- ScBSb₂ [Amm2, #38]: DFT-r2SCAN (remark: doubtful: it includes the strain energy of another functional's geometry) formation energy per atom 0.1 eV atom⁻¹
- ReMoS₄, 2D sheet: rSCAN formation energy per atom -0.7 eV atom⁻¹
- SrMnO3 [I4/mcm]: DFT-PBE (remark: doubtful: it includes the strain energy of another functional's geometry) formation energy per atom -2.3 eV atom⁻¹
- Ti₃SiS₈ [R3̄m, #166]: DFT (LDA) formation energy per atom -1.2 eV atom⁻¹